Calculated properties

Within DFT-PBEsol, titanium orthosilicate [No. 119] is found to have a computed energy gap of 2.13 eV.
Within DFT-r2SCAN, a neutral carbon-site vacancy (site 2 of 4) in Nb2TaC3 [No. 10] (supercell size: 24 atoms) is found to have a mean radial displacement of the defect's first coordination shell (positive outward) of 0.058 Å and a greatest distance moved by any host atom of 0.076 Å.
Within DFT-PBE, MoSiC2 [No. 186] is found to have a bulk elastic modulus of 210 GPa.
A neutral indium-site vacancy (site 1 of 5) in In5As3Sb2 [No. 8] (supercell size: 30 atoms) was studied in DFT-PBEsol, where its mean radial displacement of the defect's first coordination shell (positive outward) equals -0.656 Å and its greatest distance moved by any host atom equals 2.314 Å.